Computed values

compound & space group & system & method & result \\
\hline
B2NP & Pmm2 & - & DFT (PBE) & average electron effective mass 0.67 m0 \\
ordered Ta₀.₅Nb₀.₅Ru & P4/mmm & under biaxial strain of +1.6% in the (001) plane & rev-vdW-DF2 & calculated electronic band gap 0.0 eV \\
BaCoSO & Cmcm & +0.75% [010] uniaxial strain & CHGNet 0.3.0 (machine-learned potential) & strain energy 0.082 meV atom⁻¹; uniaxial stress (+ tensile, − compressive) 0.192 GPa \\
W₃S₄Se₂ & - & nanosheet, uniaxial strain of +1.5% parallel to the shortest primitive vector & DFT (PBEsol) & in-plane lateral strain -0.301 % \\